Computed values

W2C (P-31m), Cl trapped at a vacancy of C, the lowest of the inequivalent C sites, Cl next to 6 W and 7 C by r2SCAN meta-GGA (remark: not checked against measurements; includes the vacancy's move to another kind of site) → binding energy of interstitial chlorine to the vacancy excluding ZPE (positive for attraction) 0.98 eV, E_bind(Cl_i–vacancy) incl. ZPE (attraction positive) 0.98 eV
niobium (Nb) (Im-3m, No. 229), Cl at a vacancy trap site, Cl at a site neighboring 5 Nb by r2SCAN meta-GGA (remark: not checked against measurements) → binding energy of interstitial chlorine to the vacancy excluding ZPE (positive for attraction) 2.59 eV, E_bind(Cl_i–vacancy) incl. ZPE (attraction positive) 2.62 eV
hafnium carbide (HfC) (Fm-3m, No. 225), Cl bound to the Hf vacancy, Cl surrounded by 5 Hf and 5 C, with matrix C pushed off the regular sites by r²SCAN+rVV10 on rescaled r²SCAN geometries (remark: not checked against measurements; the lone vacancy reconstructs, with host C displaced off the lattice sites) → binding energy of interstitial chlorine to the vacancy excluding ZPE (positive for attraction) 6.57 eV, Cl–vacancy binding energy (relative to interstitial Cl, positive for attraction, with r2SCAN ZPE correction) 6.58 eV
niobium carbide (NbC) (Fm-3m, No. 225), Cl bound to the Nb vacancy, Cl surrounded by 5 Nb and 9 C, with matrix C pushed off the regular sites by PBEsol on rescaled r²SCAN geometries (remark: not checked against measurements; the small cell strains the interstitial, raising its energy) → binding energy of interstitial chlorine to the vacancy excluding ZPE (positive for attraction) 5.51 eV, Cl–vacancy binding energy (relative to interstitial Cl, positive for attraction, with r2SCAN ZPE correction) 5.51 eV
Ta2AlC (P63/mmc, No. 194), Cl bound to the C vacancy, 6 Ta and 6 C around the chlorine atom by RPBE on rescaled r²SCAN geometries (remark: not checked against measurements; a site further from the vacancy may bind it more) → binding energy of interstitial chlorine to the vacancy excluding ZPE (positive for attraction) -1.16 eV, Cl–vacancy binding energy (relative to interstitial Cl, positive for attraction, with r2SCAN ZPE correction) -1.17 eV